With rev-vdW-DF2, we obtain for the adsorbed Ta(NH2)Br2 species on the N-terminated (10-11) facet of ε-phase TaN a nearest surface N distance from adsorbate Ta of 1.99 Å, a shortest tantalum-tantalum bond from adsorbate to surface of 2.66 Å, a nearest surface Ta distance from adsorbate Br of 2.74 Å, a nearest surface Ta distance from adsorbate N of 2.21 Å, a longest intra-adsorbate Ta-Br bond length of 2.64 Å and a tantalum–nitrogen bond length in the adsorbate of 2.17 Å.